Calculated properties

HSE06 hybrid DFT run on wurtzite ZnO (P6_3mc, hexagonal), As_Zn, charge +2, spin 1/2, about C3v symmetry, nucleus: Zn with 4 O at 1.93 to 2.09 Å, 3.33 Å from the atom with the most spin, mean of 6 alike (remark: this charge is never the stable one; the isotropic part lacks core polarization) finished: isotropic part of the zinc-67 hyperfine coupling = 6.52 MHz, axial hyperfine parameter b(⁶⁷Zn) (where A∥ = a + 2b) = 0.64 MHz